DFT results

crystal & system & theory & remark & result \\
\hline
amorphous SiO2 with 4.1 OH/nm² & reaction C5H13O2Si* + H2 → C5H14O2Si + H* at a full inhibitor layer of trimethoxy(propyl)silane (bound by Si(nPr)(OMe)3 + H* → SiC5H13O2* + CH4O; 2.8 per nm²), 1.45 nm² supercell, gas pressure 10 Pa & transition-state theory on optB88-vdW//r²SCAN+rVV10 & r2SCAN+rVV10 missed its lab check on layers' densities and losses; one patch of a glass that a learned potential made; the loss may only thin the layer; the slab has a lower form & log10 of the net rate per site in s⁻¹, ignoring competing reactions (150 °C) -29.2; log10 of the net rate per site in s⁻¹, ignoring competing reactions (250 °C) -23.2; log10 of the net rate per site in s⁻¹, ignoring competing reactions (350 °C) -19.2; log10 of the net rate per site in s⁻¹, ignoring competing reactions (450 °C) -16.3 \\
clean Ru(0001) surface & reaction HfCp(NMe2)3 → Hf(C5H5)(NMe2)2* + NMe2* (HfCp(NMe2)3 = (cyclopentadienyl)tris(dimethylamido)hafnium) at a full inhibitor layer of trimethoxy(propyl)silane (bound by Si(nPr)(OMe)3 → SiC6H15O3* + ½ H2; 1.9 per nm²), 1.57 nm² supercell, gas pressure 10 Pa & transition-state theory on optB88-vdW//r²SCAN+rVV10 & not checked against measurements; a product has no bond to the surface, and might desorb; the inhibitors move aside, over an unknown barrier; the product can fall back, so it assumes a further step that takes 1 s; with estimated vibrations & log10 of the net rate per site in s⁻¹, ignoring competing reactions (150 °C) -32.9; log10 of the net rate per site in s⁻¹, ignoring competing reactions (250 °C) -30.5; log10 of the net rate per site in s⁻¹, ignoring competing reactions (350 °C) -28.9 \\
amorphous Si3N4 film surface with NH2 and NH site densities of 4.3 and 4.3 nm⁻², respectively & reaction [C6H5O]* + MoO2Cl2 → Cl* + [C6H5O]MoO2Cl at a full inhibitor layer of phenol (bound by phenol → C6H5O* + H*; 1.7 per nm²), less one molecule per cell,, 1.16 nm² supercell, gas pressure 10 Pa & transition-state theory on r²SCAN+rVV10 & not checked against measurements; its edge-sharing tetrahedra may be unusually reactive; one patch of a glass that a learned potential made; the slab has a lower form; with estimated vibrations & log10 of the net rate per site in s⁻¹, ignoring competing reactions (250 °C) -8.7; log10 of the net rate per site in s⁻¹, ignoring competing reactions (400 °C) -7.1; log10 of the net rate per site in s⁻¹, ignoring competing reactions (550 °C) -6.0 \\
bare Mo(110) & reaction C6H9* + H2 → hexyne + H* at a full inhibitor layer of 3-hexyne (bound by hexyne → C6H9* + ½ H2; 3.3 per nm²), 1.54 nm² cell, gas at 10 Pa & transition-state theory on optB88-vdW//r²SCAN+rVV10 & r2SCAN+rVV10 missed its lab check on layers' densities and losses; a lower path may exist; the loss may only thin the layer; the reference surface relaxed to a lower form; the saddle covers only part of the step; the saddle may be that of another motion; the top comes before the co-reactant splits & log10 of the net rate per site in s⁻¹, ignoring competing reactions (150 °C) -11.7; log10 of the net rate per site in s⁻¹, ignoring competing reactions (250 °C) -7.4; log10 of the net rate per site in s⁻¹, ignoring competing reactions (350 °C) -4.7; log10 of the net rate per site in s⁻¹, ignoring competing reactions (450 °C) -2.8 \\
clean Cu(111) surface & reaction C5H9O2* + H2 → tBuCOOH + H* at a full inhibitor layer of pivalic acid (bound by tBuCOOH → C5H9O2* + ½ H2; 3.4 per nm²), 1.48 nm² supercell, gas pressure 10 Pa & transition-state theory on rev-vdW-DF2//r²SCAN+rVV10 & r2SCAN+rVV10 missed its lab check on layers' densities and losses & log10 of the net rate per site in s⁻¹, ignoring competing reactions (150 °C) -4.1; log10 of the net rate per site in s⁻¹, ignoring competing reactions (250 °C) -2.8; log10 of the net rate per site in s⁻¹, ignoring competing reactions (350 °C) -2.0; log10 of the net rate per site in s⁻¹, ignoring competing reactions (450 °C) -1.3 \\
bare W(110) & reaction Hf(NMe2)4 → C8H23HfN4* + H* (by C-H scission; Hf(NMe2)4 = tetrakis(dimethylamido)hafnium) at a full inhibitor layer of benzaldehyde (bound by benzaldehyde → C7H5O* + ½ H2; 2.0 per nm²), 1.48 nm² cell, gas at 10 Pa & transition-state theory on optB88-vdW//r²SCAN+rVV10 & not checked against measurements; assumes that the H is carried off; with estimated vibrations & log10 of the net rate per site in s⁻¹, ignoring competing reactions (150 °C) -0.7; log10 of the net rate per site in s⁻¹, ignoring competing reactions (250 °C) -1.8; log10 of the net rate per site in s⁻¹, ignoring competing reactions (350 °C) -2.6 \\
TiN(100) (clean surface) & reaction [C2H3O2]* + MoF6 → F* + [C2H3O2]MoF5* at a full inhibitor layer of acetic acid (bound by AcOH → C2H3O2* + ½ H2; 5.6 per nm²), less one molecule per cell,, 1.78 nm² supercell, gas pressure 10 Pa & transition-state theory on r²SCAN+rVV10 & not checked against measurements; other bonds change too; the product can fall back, so it assumes a further step that takes 1 s; with estimated vibrations & log10 of the net rate per site in s⁻¹, ignoring competing reactions (250 °C) -19.0; log10 of the net rate per site in s⁻¹, ignoring competing reactions (400 °C) -14.7; log10 of the net rate per site in s⁻¹, ignoring competing reactions (550 °C) -12.1 \\
amorphous HfO2 with 6.7 OH/nm² & reaction O-H* + HfCp2Cl2 → O-Hf(C5H5)2Cl* + HCl (HfCp2Cl2 = dichlorobis(cyclopentadienyl)hafnium) at a full inhibitor layer of (dimethylamino)trimethylsilane (bound by SiMe3(NMe2) + H* → SiC3H9* + C2H7N; 2.5 per nm²), 1.19 nm² supercell, gas pressure 10 Pa & transition-state theory on rev-vdW-DF2//r²SCAN+rVV10 & not checked against measurements; one patch of a glass that a learned potential made; with estimated vibrations & log10 of the net rate per site in s⁻¹, ignoring competing reactions (150 °C) -19.3; log10 of the net rate per site in s⁻¹, ignoring competing reactions (250 °C) -15.4; log10 of the net rate per site in s⁻¹, ignoring competing reactions (350 °C) -12.7 \\
amorphous Al2O3 with 7.2 OH/nm² & reaction OH* + triazole → C2H2N3* + H2O (triazole = 1,2,4-triazole), 1.11 nm² supercell, gas pressure 10 Pa & transition-state theory on optB88-vdW//r²SCAN+rVV10 & r2SCAN+rVV10 missed its lab check on sticking probabilities; a lower path may exist; includes a surface proton's move; one patch of a glass that a learned potential made; other bonds change too; the slab has a lower form & log10 of the net rate per site in s⁻¹, ignoring competing reactions (150 °C) -4.3; log10 of the net rate per site in s⁻¹, ignoring competing reactions (250 °C) -0.5; log10 of the net rate per site in s⁻¹, ignoring competing reactions (350 °C) 0.2; log10 of the net rate per site in s⁻¹, ignoring competing reactions (450 °C) 0.2 \\
amorphous Ta2O5 with 4.7 OH per nm², carrying the product of O-H* + Ru(dmbd)(CO)3 → O-Ru(CO)3(dmbd·H)* & reaction Ru(CO)3(dmbd·H)* + H2 → RuH(CO)3(dmbd·H)* + H* (with that H on an atom that held the fragment), 1.27 nm² supercell, gas pressure 10 Pa & transition-state theory on r²SCAN+rVV10 & not checked against measurements; a by-product's leaving isn't counted; a product has no bond to the surface, and might desorb; one patch of a glass that a learned potential made; other bonds change too; the precursor's own reaction is doubtful; the product can fall back, so it assumes a further step that takes 1 s; the saddle may be that of another motion; the slab has a lower form; with estimated vibrations & log10 of the net rate per site in s⁻¹, ignoring competing reactions (150 °C) -11.0; log10 of the net rate per site in s⁻¹, ignoring competing reactions (250 °C) -11.0; log10 of the net rate per site in s⁻¹, ignoring competing reactions (350 °C) -11.0; log10 of the net rate per site in s⁻¹, ignoring competing reactions (450 °C) -11.0 \\
amorphous TiO2 with 4.1 OH/nm² & reaction O-[C4H12NSi]* + Ru(EtCp)2 → O-Ru(EtCp)* + [C4H12NSi]EtCp* (Ru(EtCp)2 = bis(ethylcyclopentadienyl)ruthenium) at a full inhibitor layer of bis(dimethylamino)dimethylsilane (bound by SiMe2(NMe2)2 + H* → SiC4H12N* + C2H7N; 2.0 per nm²), less one molecule per cell,, 1.46 nm² supercell, gas pressure 10 Pa & transition-state theory on optB88-vdW//r²SCAN+rVV10 & not checked against measurements; an unconfirmed saddle; one patch of a glass that a learned potential made; the product can fall back, so it assumes a further step that takes 1 s; with estimated vibrations & log10 of the net rate per site in s⁻¹, ignoring competing reactions (150 °C) -33.2; log10 of the net rate per site in s⁻¹, ignoring competing reactions (250 °C) -29.5; log10 of the net rate per site in s⁻¹, ignoring competing reactions (350 °C) -27.2 \\